Calculated properties

Calculations on Zr₃Y₄O₁₂ [P1] (600 K) with r2SCAN meta-GGA yield a 3rd-order/2nd-order force ratio in percent for thermal displacements with classical statistics of 19, a four-phonon percentage of the total scattering rate of heat-carrying phonons of 21 and a coherences' conductivity κ_C as a percentage of total lattice thermal conductivity of 47.
Calculations on ZrPbTl₂S₄ [C2/c] (300 K) with r2SCAN+rVV10 yield a 3rd-order/2nd-order force ratio in percent for thermal displacements with classical statistics of 21, a four-phonon percentage of the total scattering rate of heat-carrying phonons of 18 and a coherences' conductivity κ_C as a percentage of total lattice thermal conductivity of 22.
With r2SCAN+rVV10, we obtain for SnSrS₂ [P2₁/c] (300 K) a 3rd-order/2nd-order force ratio in percent for thermal displacements with classical statistics of 23, a four-phonon percentage of the total scattering rate of heat-carrying phonons of 6 and a coherences' conductivity κ_C as a percentage of total lattice thermal conductivity of 6.
With r2SCAN meta-GGA, we obtain for ScLu₃O₆ [R3̄] (600 K) a 3rd-order/2nd-order force ratio in percent for thermal displacements with classical statistics of 20, a four-phonon percentage of the total scattering rate of heat-carrying phonons of 5 and a coherences' conductivity κ_C as a percentage of total lattice thermal conductivity of 9.
Calculations on Ba3Ta2VO9 [P-3m1] (at 300 K) with r2SCAN+U yield a 3rd-order/2nd-order force ratio in percent for thermal displacements with classical statistics of 14, a four-phonon percentage of the total scattering rate of heat-carrying phonons of 5 and a coherences' conductivity κ_C as a percentage of total lattice thermal conductivity of 5.
Calculations on TiPtO₄ [I4₁md] (600 K) with r2SCAN meta-GGA yield a 3rd-order/2nd-order force ratio in percent for thermal displacements with classical statistics of 19, a four-phonon percentage of the total scattering rate of heat-carrying phonons of 11 and a coherences' conductivity κ_C as a percentage of total lattice thermal conductivity of 12.
With r2SCAN meta-GGA, we obtain for AgB₃O₅ [Pna2₁] (300 K) a 3rd-order/2nd-order force ratio in percent for thermal displacements with classical statistics of 11, a four-phonon percentage of the total scattering rate of heat-carrying phonons of 7 and a coherences' conductivity κ_C as a percentage of total lattice thermal conductivity of 23.
With r2SCAN+rVV10, we obtain for Al₄CaTe₇ [Pmn2₁] (600 K) a 3rd-order/2nd-order force ratio in percent for thermal displacements with classical statistics of 27, a four-phonon percentage of the total scattering rate of heat-carrying phonons of 15 and a coherences' conductivity κ_C as a percentage of total lattice thermal conductivity of 18.
With r2SCAN meta-GGA, we obtain for ordered Mg₂Sn₀.₅Si₀.₅ [R3̄m] (600 K) a 3rd-order/2nd-order force ratio in percent for thermal displacements with classical statistics of 30, a four-phonon percentage of the total scattering rate of heat-carrying phonons of 10 and a coherences' conductivity κ_C as a percentage of total lattice thermal conductivity of 8.
With r2SCAN+U, we obtain for orthorhombic samarium manganite (600 K) a 3rd-order/2nd-order force ratio in percent for thermal displacements with classical statistics of 21, a four-phonon percentage of the total scattering rate of heat-carrying phonons of 9 and a coherences' conductivity κ_C as a percentage of total lattice thermal conductivity of 18.
With r2SCAN+rVV10, we obtain for cinnabar-type mercury(II) selenide (300 K) a 3rd-order/2nd-order force ratio in percent for thermal displacements with classical statistics of 21, a four-phonon percentage of the total scattering rate of heat-carrying phonons of 25 and a coherences' conductivity κ_C as a percentage of total lattice thermal conductivity of 15.
With r2SCAN+rVV10, we obtain for Mg₂BaSb₂ [P3̄m1] (300 K) a 3rd-order/2nd-order force ratio in percent for thermal displacements with classical statistics of 20, a four-phonon percentage of the total scattering rate of heat-carrying phonons of 12 and a coherences' conductivity κ_C as a percentage of total lattice thermal conductivity of 1.
Calculations on magnesium aluminium oxide spinel [Fd3̄m] (300 K) with r2SCAN meta-GGA yield a 3rd-order/2nd-order force ratio in percent for thermal displacements with classical statistics of 12, a four-phonon percentage of the total scattering rate of heat-carrying phonons of 3 and a coherences' conductivity κ_C as a percentage of total lattice thermal conductivity of 3.
With r2SCAN+rVV10, we obtain for MoO₂F₂ (molybdenum dioxydifluoride) [Cmcm] (600 K) a 3rd-order/2nd-order force ratio in percent for thermal displacements with classical statistics of 20, a four-phonon percentage of the total scattering rate of heat-carrying phonons of 33 and a coherences' conductivity κ_C as a percentage of total lattice thermal conductivity of 15.
With r2SCAN meta-GGA, we obtain for GaPtCa₂O₆ [P2₁/c] (300 K) a 3rd-order/2nd-order force ratio in percent for thermal displacements with classical statistics of 16, a four-phonon percentage of the total scattering rate of heat-carrying phonons of 7 and a coherences' conductivity κ_C as a percentage of total lattice thermal conductivity of 7.
Calculations on Ti₇SiN₈ [Fm3̄m] (300 K) with r2SCAN meta-GGA yield a 3rd-order/2nd-order force ratio in percent for thermal displacements with classical statistics of 14 and a four-phonon percentage of the total scattering rate of heat-carrying phonons of 3.
With r2SCAN meta-GGA, we obtain for KMoO2(AsO4) [Pnma] (at 300 K) a 3rd-order/2nd-order force ratio in percent for thermal displacements with classical statistics of 15, a four-phonon percentage of the total scattering rate of heat-carrying phonons of 23 and a coherences' conductivity κ_C as a percentage of total lattice thermal conductivity of 30.
With r2SCAN+rVV10, we obtain for Er₆CsCI₁₂ [R3̄] (300 K) a 3rd-order/2nd-order force ratio in percent for thermal displacements with classical statistics of 21, a four-phonon percentage of the total scattering rate of heat-carrying phonons of 13 and a coherences' conductivity κ_C as a percentage of total lattice thermal conductivity of 15.
With r2SCAN meta-GGA, we obtain for Al₄CdAs₄S [R3m] (600 K) a 3rd-order/2nd-order force ratio in percent for thermal displacements with classical statistics of 24, a four-phonon percentage of the total scattering rate of heat-carrying phonons of 24 and a coherences' conductivity κ_C as a percentage of total lattice thermal conductivity of 2.
With r2SCAN meta-GGA, we obtain for CaO (burnt lime) [P6₃/mmc] (300 K) a 3rd-order/2nd-order force ratio in percent for thermal displacements with classical statistics of 14, a four-phonon percentage of the total scattering rate of heat-carrying phonons of 9 and a coherences' conductivity κ_C as a percentage of total lattice thermal conductivity of 6.
With r2SCAN meta-GGA, we obtain for RuTeSe [P213] (at 300 K) a 3rd-order/2nd-order force ratio in percent for thermal displacements with classical statistics of 11, a four-phonon percentage of the total scattering rate of heat-carrying phonons of 4 and a coherences' conductivity κ_C as a percentage of total lattice thermal conductivity of 1.
With r2SCAN+rVV10, we obtain for BiInSeS2 [P21/m] (at 300 K) a 3rd-order/2nd-order force ratio in percent for thermal displacements with classical statistics of 20, a four-phonon percentage of the total scattering rate of heat-carrying phonons of 10 and a coherences' conductivity κ_C as a percentage of total lattice thermal conductivity of 15.
Calculations on Ag₂CaBa₂S₄ [C2/m] (300 K) with r2SCAN+rVV10 yield a 3rd-order/2nd-order force ratio in percent for thermal displacements with classical statistics of 23, a four-phonon percentage of the total scattering rate of heat-carrying phonons of 17 and a coherences' conductivity κ_C as a percentage of total lattice thermal conductivity of 14.
Calculations on Cu2FeGeSe4 [I-42m] (at 300 K) with r2SCAN meta-GGA yield a 3rd-order/2nd-order force ratio in percent for thermal displacements with classical statistics of 22, a four-phonon percentage of the total scattering rate of heat-carrying phonons of 14 and a coherences' conductivity κ_C as a percentage of total lattice thermal conductivity of 2.
With r2SCAN meta-GGA, we obtain for Al₂Fe₃Si₄ [Cmcm] (600 K) a 3rd-order/2nd-order force ratio in percent for thermal displacements with classical statistics of 19, a four-phonon percentage of the total scattering rate of heat-carrying phonons of 8 and a coherences' conductivity κ_C as a percentage of total lattice thermal conductivity of 15.
Calculations on B₃AsO₆ [C2] (300 K) with r2SCAN meta-GGA yield a 3rd-order/2nd-order force ratio in percent for thermal displacements with classical statistics of 12, a four-phonon percentage of the total scattering rate of heat-carrying phonons of 27 and a coherences' conductivity κ_C as a percentage of total lattice thermal conductivity of 12.
Calculations on ottemannite ditin trisulfide (300 K) with r2SCAN+rVV10 yield a 3rd-order/2nd-order force ratio in percent for thermal displacements with classical statistics of 17, a four-phonon percentage of the total scattering rate of heat-carrying phonons of 10 and a coherences' conductivity κ_C as a percentage of total lattice thermal conductivity of 7.
With r2SCAN+rVV10, we obtain for YPaS4 [C2/m] (at 600 K) a 3rd-order/2nd-order force ratio in percent for thermal displacements with classical statistics of 25, a four-phonon percentage of the total scattering rate of heat-carrying phonons of 19 and a coherences' conductivity κ_C as a percentage of total lattice thermal conductivity of 3.
Calculations on PbZrO3 [R-3] (at 300 K) with r2SCAN+rVV10 yield a 3rd-order/2nd-order force ratio in percent for thermal displacements with classical statistics of 16, a four-phonon percentage of the total scattering rate of heat-carrying phonons of 5 and a coherences' conductivity κ_C as a percentage of total lattice thermal conductivity of 6.
Calculations on Sr2ZnBiAs [Cmc21] (at 300 K) with r2SCAN+rVV10 yield a 3rd-order/2nd-order force ratio in percent for thermal displacements with classical statistics of 20, a four-phonon percentage of the total scattering rate of heat-carrying phonons of 8 and a coherences' conductivity κ_C as a percentage of total lattice thermal conductivity of 6.
With r2SCAN+rVV10, we obtain for Ag2InGaTe4 [I-4] (at 300 K) a 3rd-order/2nd-order force ratio in percent for thermal displacements with classical statistics of 23, a four-phonon percentage of the total scattering rate of heat-carrying phonons of 27 and a coherences' conductivity κ_C as a percentage of total lattice thermal conductivity of 6.
Calculations on Al₃Ni₅ [Cmmm] (300 K) with r2SCAN meta-GGA yield a 3rd-order/2nd-order force ratio in percent for thermal displacements with classical statistics of 15, a four-phonon percentage of the total scattering rate of heat-carrying phonons of 5 and a coherences' conductivity κ_C as a percentage of total lattice thermal conductivity of 3.